compound; case; functional; mean bond length from Cd to the ligand's alcohol OH [Å]; average Cd–O(carboxyl) bond length [angstrom]; average Cd–OH₂ bond length [angstrom]; hydrogen-bond number N_HB (donor: solute, acceptor: outer waters); number of H-bonds accepted from outer-shell waters
aqueous [Cd(C4H4O6)(H2O)5]; "capped trigonal prismatic, singlet, ligand bound by 1 alcohol OH and 1 carboxyl O, protonated at alcohol O and coordinated alcohol O; ligand, in any protonation state: L-tartrate"; B3LYP-D4/C-PCM with 12 explicit outer waters; 2.383; 2.399; 2.403; 9; 6